Simulation summary

4H-silicon carbide, P–vacancy defect pair (PC–VC), 4H host, defect with charge +1 and Cs point-group symmetry by PBEsol at r²SCAN's lattice → interatomic distance d_P–Si from the defect P, averaged over 3 adjacent Si atoms 2.175 Å
O vacancy near the interface of amorphous SiO2 on monolayer MoS2, a-SiO2 side, 5.1 Å from interface 1, site with 2 Si nearest neighbors by r²SCAN+rVV10 (remark: one site in one model; not converged with the cell's size; the same calculation in HSE06 missed its lab check) → Hubbard U of the defect level, U_eff, with q = +1 as the middle charge state -1.18 eV
gas-phase ion-pair formation e⁻ + HfCl2(NMe2) → HfCl2⁻ + NMe2⁺ (rearranged) + e⁻ by r²SCAN-D4//ωB97X-D3(BJ) (remark: not checked against measurements) → thermochemical threshold at 0 K 8.91 eV
amorphous Ga-Zn oxide (Ga:Zn = 1:2), O atom (bonded to 3 Zn; 2.99 Å from the defect) at interstitial H (charge +1; as a hydroxyl; nearest metals Zn at 2.3 Å, Zn at 2.4 Å, Ga at 2.6 Å, Zn at 2.7 Å and Zn at 3.1 Å) by LAK on r²SCAN geometries (remark: such values missed their lab check; a learned potential made the glass; includes a lasting rearrangement of the glass; the sign means little, as η is near 1) → ¹⁷O quadrupole coupling constant (C_Q) 4.42 MHz
C adatom on the hollow site with a dangling bond and three Si back-bonds, near the SiO2 interface on polar 4H-SiC faces (model 3), 0.5 Å into the amorphous SiO2 from interface 1, the Si face, (0001), of 4H-SiC against SiO2, total charge 0, reaction: C• + H2 → C-H + H by r2SCAN (remark: one path at one site in one model; the products have a lower arrangement; the same calculation in HSE06 missed its lab check) → E_TS − E_FS 0.38 eV
o-hafnium oxide [Pca2_1], N-on-O substitution (NO), charge +2, at a 3-fold site of O, C1 symmetry, local vibrational mode: the only one, mainly a stretch of O-N by HSE06 at r²SCAN's lattice (remark: its lab check passed, but had no case like this) → harmonic frequency 1040 1/cm
gaseous CoI(CO), name: carbonyliodocobalt by binary-encounter-Bethe (BEB) theory on Hartree-Fock orbitals with an ωB97M-V threshold (remark: not checked against measurements; its ionization threshold is unsure) → total ionisation cross section σ_ion for 10 eV electrons 0.531 Å², total ionisation cross section σ_ion for 12 eV electrons 1.73 Å², total ionisation cross section σ_ion for 15 eV electrons 3.43 Å², total ionisation cross section σ_ion for 20 eV electrons 5.62 Å², total ionisation cross section σ_ion for 30 eV electrons 8.60 Å²
zinc blende gallium phosphide [F-43m], Ga on the P site (GaP), charge 0, spin 1, about C3v symmetry, nucleus: Ga with 1 Ga at 2.35 Å and 3 P at 2.36 to 2.37 Å, 2.35 Å from the atom with the most spin by r²SCAN on HSE06 geometries (remark: the ground state is unsure; the isotropic part lacks core polarization; in a test radical the isotropic part was over 25% off the all-electron value) → isotropic hyperfine parameter a(⁶⁹Ga) -49.1 MHz, axial hyperfine coupling constant b of ⁶⁹Ga (with A∥ = a + 2b) -0.98 MHz
N adatom on clean NiO(100), adsorbate surface density 0.73 × 10¹⁸ m⁻² by rev-vdW-DF2//r²SCAN+rVV10 (remark: not checked against measurements; no Hubbard U; a bond of the surface opens) → E_ads (negative for stable adsorption) -3.85 eV, energy of adsorption from half an isolated N2 molecule 1.30 eV
Ge vacancy near the Al2O3/Ge(001) interface, in Ge, 3.3 Å from interface 1 (upper Ge(001) face in contact with Al2O3), site coordinated by 4 Ge by r2SCAN (remark: one site in one model; includes a wider rearrangement of the stack; the defect moves or rebonds away from this site; its rebonding leaves an atom further out short of a bond; not converged with the cell's size; a charge may be bound only by the small cell; the same calculation in HSE06 missed its lab check) → thermodynamic transition level ε(0/-1) relative to the Ge valence band maximum 0.22 eV
a-InGaO (In:Ga = 2:1), O atom (bonded to 3 In; 3.15 Å from the defect) at an O vacancy holding two H (charge +2; as one H on metal and a hydroxyl; the missing O was bonded to 1 In and 2 Ga; nearest metals Ga at 2.0 Å, Ga at 2.1 Å, In at 2.4 Å, In at 3.0 Å and Ga at 3.7 Å) by r2SCAN (remark: such values missed their lab check; a learned potential made the glass) → ¹⁷O quadrupole coupling constant (C_Q) 5.56 MHz, EFG asymmetry parameter η 0.70
interstitial Re in amorphous TaB2, initial guess: largest voids, structure relaxed, mean across sites by PBEsol on r²SCAN geometries (remark: the same calculation in r2SCAN missed its lab check; a learned potential made the glass; the glass settled further at some sites; other atoms move most in some hops; single hops understate the barrier to diffusion) → smallest single-jump activation barrier 2.82 eV, E_sol(TS) of the lowest-barrier hop, ref. bulk Re 2.84 eV
amorphous In-Ga-Zn oxide (In:Ga:Zn = 3:2:1), In atom (bonded to 6 O; 2.92 Å from the defect) at an O vacancy (charge +2; the missing O was bonded to 4 In; nearest metals In at 2.3 Å, In at 2.5 Å, In at 2.6 Å, In at 2.9 Å and In at 3.2 Å) by r2SCAN (remark: not checked against measurements; a learned potential made the glass; without the cell's charged background, about 0.2 eV higher per unit of positive charge; with the core hole its sign may differ) → initial-state In 1s binding energy relative to the average for indium in the defect-free film -0.03 eV, initial-state In 1s core-level binding energy shift relative to the same atom in the defect-free structure -0.05 eV
polar orthorhombic (Pca21) HfO2 with Gd on 6.25% of the cation sites and compensating vacancies on 1.56% of the O sites, (111) film at 0% biaxial strain, one quasi-random Hf30Gd2O63 cell, uniform polarization reversal with oxygen crossing the cation planes, through Pbcm by LDA (remark: the same calculation in r2SCAN+rVV10 missed its lab check; real films switch at far lower fields) → intrinsic coercive field for forward switching, from the steepest slope of the energy path 19.5 MV/cm, intrinsic coercive field for backward switching, from the steepest slope of the energy path 18.9 MV/cm
vacancy on the Ga site near the interface of Si3N4 on both polar surfaces of Al0.25Ga0.75N, 0.7 Å from interface 1 toward the Al0.25Ga0.75N bulk, metal-polar (0001) Al0.25Ga0.75N/Si3N4 boundary, bonds to 4 N by r2SCAN (remark: one site in one model; the same calculation in HSE06 missed its lab check) → Hubbard U of the defect level, U_eff, with q = -1 as the middle charge state 0.57 eV, Hubbard U of the defect level, U_eff, with q = -2 as the middle charge state 0.55 eV
HfF4 in the amorphous phase, ligand transfer F* + SiHCl(CH3)2 → H* + SiFCl(CH3)2, which hands H to a top Hf atom (originally bonded to 6 F), cell area 1.39 nm² by transition-state theory on ωB97M-V//r²SCAN+rVV10 (remark: r2SCAN+rVV10 missed its lab check on barriers; one site of one small amorphous model; the products lie above the transition state) → base-10 logarithm of the forward rate per unoccupied site in s⁻¹, from the gas at 1 Torr, 150 °C -6.4, base-10 logarithm of the forward rate per unoccupied site in s⁻¹, from the gas at 1 Torr, 250 °C -5.3, base-10 logarithm of the forward rate per unoccupied site in s⁻¹, from the gas at 1 Torr, 350 °C -4.5, log10 of the unimolecular rate constant in s⁻¹ at 150 °C, adsorbed state to transition state -3.5, log10 of the unimolecular rate constant in s⁻¹ at 250 °C, adsorbed state to transition state -0.6, log10 of the unimolecular rate constant in s⁻¹ at 350 °C, adsorbed state to transition state 1.4
β-silicon nitride, Al–O defect pair (AlSi–ON), N sublattice position coordinated by 3 Si atoms, mean separation 1.73 Å, total spin magnetization 0 μB (charge state 0), 1 μB (charge state -1) by DD-r²SCAN (remark: one charge is never the lowest (negative U); one vibration describes it poorly; from an extrapolated curve; such values missed their lab check) → Huang–Rhys factor for lattice relaxation after the charge-state change 0 → -1, evaluated in charge state -1 58
Al substituting for Mo at the coincidence interface of tetragonal MoSi2(110) with β-Si3N4(0001), one solute atom per 0.53 nm², with Si3N4 strained 3.1% and 2.8% to fit a 3:1 surface-cell match at 29.9° rotation by RPBE (remark: not checked against measurements; an idealized interface, with no sites tried inside the Si3N4) → solute segregation energy to the energetically preferred site from a substitutional site in bulk MoSi2 (negative if bound) -2.90 eV
Mo(C6H6)2→H2→NH3 thermal ALD of Mo2N on Mo/N-terminated β-Mo2N (001), doses: 10 Pa for 2 s then 100 Pa for 10 s then 100 Pa for 10 s, with 5 s purges by a mean-field microkinetic model on r²SCAN+rVV10//rev-vdW-DF2 (worse than guessing on published processes) (remark: this model missed its lab check; the model lacks some of a nitride's states, so a lack of growth may be false; the model has no sink for the precursor's carbon, so any that stays limits growth; saturation is unsure, as dense layers rebuild the surface; no growth of Mo2N, with solid C favoured; that may be false, as this functional puts deposition too far uphill) → net GPC (Mo, 400 °C) 0.049 atoms/nm², net GPC (N, 400 °C) 0.049 atoms/nm²
surface reaction SiH3Cl_ad → SiH3_ad + Cl_ad on Si-terminated Mo3Si(110) in the presence of 7.4 coadsorbed Br per nm², A = 1.35 nm² by RPBE//rev-vdW-DF2 (remark: not checked against measurements; the layer rearranges into a higher form than its reference, and a lower one may exist; an adsorbed state may be short-lived) → reaction energy for separately adsorbed reactants and products 2.26 eV
V_O–H complex near the SiO2/polar GaN interface, interface 2 between GaN (N face, (000-1)) and amorphous SiO2, 1.4 Å into the SiO2 by HSE06 (remark: one site in one model; the passivant doesn't stay bonded at the defect; not checked against measurements) → H binding energy at fixed charge state q = +1 (free-atom reference, positive = bound) 3.87 eV, H binding energy E_b (free-atom reference, positive if bound, E_F at the GaN CBM) 1.93 eV
gas-phase reaction Ru(C2H5)Cp(CO)2 + SiH3OH → Ru(OSiH3)Cp(CO)2 + C2H6, second reactant: a molecular model of a lone silanol, in its smallest model; surface modeled: silica by transition-state theory with Eckart tunneling on r²SCAN-D4//ωB97X-D3(BJ) (remark: not checked against measurements) → log10 of the high-pressure-limit rate constant (cm³ molecule⁻¹ s⁻¹) at 100 °C -36.2, log10 of the high-pressure-limit rate constant (cm³ molecule⁻¹ s⁻¹) at 200 °C -31.7, log10 of the high-pressure-limit rate constant (cm³ molecule⁻¹ s⁻¹) at 300 °C -28.7, log10 of the high-pressure-limit rate constant (cm³ molecule⁻¹ s⁻¹) at 400 °C -26.7
fluorinated bixbyite Y2O3(111), with 9.3 F per nm², etch step *YF2 + *O + HF(g) + H2O(g) → *YF2-F + *O-H + H2O(g) (HF splitting its H-F bond over YF2 and O, with H2O as the proton's relay), at a site with one Y that starts bonded to O at 2.20, O at 2.22, O at 2.28, O at 2.33, F at 2.29 and F at 2.38 Å, 1.94 nm² cell by r²SCAN+rVV10 (remark: the surface has many forms, and lower ones may exist) → change in outward dipole moment per cell after the reaction step and removal of any gaseous product, relative to the surface before the step -0.35 e Å
short-circuited W(110)/Pca2_1-Hf0.5Zr0.5O2(001)/W(110) heterostructure, 8 cation planes thick, ordered alloy, bcc W strained to fit the film, abrupt single-domain model, polarization counted from cubic fluorite, with 1/2 O added and 1/2 H added for each outermost cation at its top interface by PBEsol on r²SCAN+rVV10 geometries (remark: not checked against measurements; such voltages were far off in lab checks, mostly with the wrong sign) → built-in bias from the top-minus-bottom electron barrier difference at zero electric displacement -0.10 V
beta-Ga2O3 [C2/m], S on O's site next to a vacancy of O, on the O site with 3 Ga neighbours at a mean 1.91 Å and the O site with 3 Ga neighbours at a mean 1.91 Å, net spin 0 μB at charge +2 and 1 μB at charge +1, in a metastable form at charge +2 by HSE06 (remark: one charge is never the lowest (negative U); one vibration describes it poorly; the host also self-traps holes; such values missed their lab check) → full width at half maximum of the emission band at 0 K for hole capture at charge +1 0.47 eV
substitutional Cl at the O site in amorphous In2O3 by HISS (remark: a learned potential made the glass; not checked against measurements; a lower hop is often missed; one hop doesn't show how mobile it is) → spread (standard deviation) across sites of the lowest one-hop diffusion barrier of Cl, charge +1 0.35 eV
amorphous Si2N2O with surface concentrations [NH2] = 1.7 nm⁻², [OH] = 3.4 nm⁻² and [NH] = 3.4 nm⁻², etch step (*NH)2(*O)Si(OH) + HCl(g) → (*NH)2SiCl(OH) + *OH (HCl breaking the Si-O back bond), attack on the 1.66 Å bond of the Si with pre-reaction bonds to O (1.62, 1.66 Å) and N (1.70, 1.73 Å), in a cell of 1.18 nm² by rev-vdW-DF2//r²SCAN+rVV10 (remark: not checked against measurements; one patch of a glass that a learned potential made; one site of one small amorphous model; the surface is metastable, as it has a lower form) → E(product) − E(separated reactants) at the best site found -0.32 eV
an antiparallel bilayer of CdI2-type ZnBr2 on HfSe2 in AbC CbA stacking, sites lettered from the bottom, anions in capitals, strained to a common lattice by HSE06-D3(BJ) on r²SCAN+rVV10 geometries (remark: not checked against measurements) → ΔV (top vacuum − bottom vacuum) 68.6 mV
iodine-doped 2H-MoTe2 (P63/mmc) at a doping level of 2.6×10²⁰ atoms/cm³ (1% Te-site substitution), layered bulk crystal, periodic neutral dopants, pristine r2SCAN+rVV10 cell, no SOC by LAK on r²SCAN+rVV10 geometries (remark: not checked against measurements) → energy of the K conduction valley above the CBM, undoped host 0.171 eV, change upon doping in the energy offset of the K conduction valley from the CBM 0.007 eV, undoped-host depth of the valence-band extremum at K below the valence-band edge 0.025 eV, doping-induced change in the depth of the K valence valley below the VBM -0.006 eV
a-InZnO (In:Zn = 5:1), O atom (neighbours Zn at 2.00 Å (which has 4 O), In at 2.03 Å (5 O), In at 2.23 Å (6 O), In at 2.39 Å (6 O); 2.11 Å from the defect) at an O vacancy (charge +2; the missing O was bonded to 4 In; nearest metals In at 1.8 Å, In at 2.4 Å, In at 2.9 Å, In at 3.0 Å and Zn at 3.2 Å) by LAK on r²SCAN geometries (remark: such values missed their lab check; a learned potential made the glass) → ¹⁷O quadrupole coupling constant (C_Q) -1.52 MHz, EFG asymmetry parameter η 0.16
SiHCl2 adsorbed on Ru/Si-terminated CsCl-type RuSi(110) precovered with 12.3 O per nm², 0.97 nm² cell by r²SCAN+rVV10//rev-vdW-DF2 (remark: the same calculation in rev-vdW-DF2 missed its lab check on clean surfaces; the surface itself rearranges; the layer rearranges into a lower form than its reference; the search may have missed a lower arrangement of the layer; may include a further rebuilding of the surface) → E_f [HCl(g)/SiH4(g)/H2(g) reference] -1.73 eV, change in adsorption energy relative to the clean surface (positive = weaker binding) 1.55 eV
α-AlF3(01-12) at its fivefold site, reaction Al* + 3 F* + 2 CH3COOH(g) → Al vacancy + AlF(CH3COO)2(g) + 2 HF(g) at a top Al atom (originally bonded to 5 F), 1.92 nm² cell by HSE06-D3(BJ)//r²SCAN+rVV10 (remark: r2SCAN+rVV10 missed its lab check on which materials etch) → ΔE_rxn per atom removed (overall reaction) 4.79 eV